Computed values

| Crystal | System | Method | Remark | Quadrupole coupling C_Q of ¹¹⁵In [MHz] | Field-gradient asymmetry η |
|---|---|---|---|---|---|
| amorphous InGaZnO4 (a-InGaZnO4) | In atom (with a share of the trapped electrons; neighbours O at 2.13, 2.18, 2.22 and 2.23 Å; nearest metal Ga at 2.63 Å; 2.56 Å from the defect) at interstitial H (charge -1; as a hydroxyl; nearest metals Zn at 2.3 Å, Ga at 2.3 Å, In at 2.6 Å, Ga at 2.7 Å and Ga at 3.2 Å) | LAK on r2SCAN geometries | such values missed their lab check, which had only other elements; a learned potential made the glass; it may ionize in a larger cell; metals trap two of the electrons, and in HSE06 such forms are almost never as stable as charge +1; includes a lasting rearrangement of the glass; the sign means little, as η is near 1 | 218 | 0.90 |